Simulation summary

Q: What does r2SCAN give for monoclinic CuF2 [P2_1/c]?
A: The density is 4.90 g/cm³ and the cohesive energy is 3.72 eV/atom.
When it is measured, the density is 4.85 g/cm³ and the cohesive energy is 3.55 eV per atom (heats of formation).

Q: What does r2SCAN+rVV10 give for MgWMo2Se6 [P-1]?
A: The density is 7.12 g/cm³, the energy above competing phases is 111 meV/atom and the cohesive energy is 4.57 eV/atom.

Q: What does r2SCAN+rVV10 give for Cr2Sn2S5 [Pc] (remark: the magnetic order is undecided)?
A: The largest atomic moment is 2.80 μB, the magnetisation is 0.38 T and the lead of parallel spins over the best other order is 0.0 meV per magnetic atom.

Task: estimate the r2SCAN result for NiPd5P [P4/mmm].
Answer: energy of formation -0.28 eV/atom

Q: What does r2SCAN give for GdCu3O3 [Im-3] (remark: the magnetic order is undecided)?
A: The net moment is 0.50 μB/atom.

Task: estimate the r2SCAN result for MoReOs6 [P-6m2].
Answer: shear modulus 252 GPa and Young's modulus 625 GPa

Task: estimate the r2SCAN result for Ti4Mn2Ge5 [Ibam].
Answer: bulk modulus 120 GPa

Q: What does r2SCAN+rVV10 give for Tl2Cu2SiTe4 [Ibam]?
A: The net moment is 0.00 μB/atom.

Q: What does r2SCAN+U give for Mn2HfO6 [P-31m]?
A: The density is 6.91 g/cm³ and the energy above competing phases is -7 meV/atom.

Q: What does r2SCAN give for BaLaNbO5 [P2_1/c]?
A: The energy of formation is -3.28 eV/atom.

Q: What does r2SCAN give for La2CoZn4 [P4/nmm]?
A: The largest atomic moment is 0.83 μB, the magnetisation is 0.00 T, the size of the spin polarisation at Fermi level is 0.00 % and the lead of parallel spins over the best other order is -10 meV per magnetic atom.

Task: estimate the r2SCAN+rVV10 result for Y3AlSb4 [P3m1] (spin-restricted).
Answer: density 5.49 g/cm³, cohesive energy 4.55 eV/atom and states at Fermi level 0.182 per eV per atom

Q: What does r2SCAN+rVV10 give for ZnSnO [P3m1]?
A: The density is 6.59 g/cm³, the energy above competing phases is 71 meV/atom, the cohesive energy is 3.70 eV/atom and the states at Fermi level is 0.15 per eV per atom.

Q: What does r2SCAN+U+rVV10 give for TiO(SO3) [I-4]?
A: The volume is 13.0 Å³/atom.

Task: estimate the r2SCAN result for V2ZnSi3 [P4/mmm].
Answer: volume 13.5 Å³/atom

Q: What does r2SCAN give for Ta5Ni2C5 [I4/mmm]?
A: The net moment is 0.00 μB/atom.

Task: estimate the r2SCAN+U result for Mn3PdF8 [Cmmm].
Answer: volume 13.4 Å³/atom

Task: estimate the HSE06 result for ErNi2ScO5 [P-1].
Answer: volume 10.6 Å³/atom

Q: What does r2SCAN+U+rVV10 give for Fe3S2I5 [I-4]?
A: The energy of formation is -0.22 eV/atom.

Task: estimate the r2SCAN result for Mn2Pt3S6 [R-3m].
Answer: bulk modulus 42 GPa

Task: estimate the r2SCAN result for Mn3GeC [Pm-3m].
Answer: shear modulus 62 GPa and Young's modulus 154 GPa

Task: estimate the PET-MAD, harmonic, on a structure that the potential relaxed and DFT didn't result for CsRuClO4 [F-43m].
Answer: lowest optical phonon at Γ (negative if imaginary) by a learned potential 57 cm⁻¹, highest phonon at Γ without the LO shift by a learned potential 927 cm⁻¹, lowest phonon among the waves that double the cell (negative if imaginary) by a learned potential 18 cm⁻¹, most imaginary phonon (negative, or 0 if there is none) by a learned potential 0 cm⁻¹, top of the phonon spectrum by a learned potential 942 cm⁻¹ and mean phonon frequency by a learned potential 284 cm⁻¹

Q: What does r2SCAN give for Sc3Ga2 [Immm]?
A: The net moment is 0.22 μB/atom.

Task: estimate the r2SCAN result for InGeSi [I4_1md].
Answer: net moment 0.00 μB/atom